crystal	symmetry	case	method	magnetic moment [μB/atom]
rhombohedral Fe3Zn	No. 166	ferromagnetic order	MS-PBEl	1.98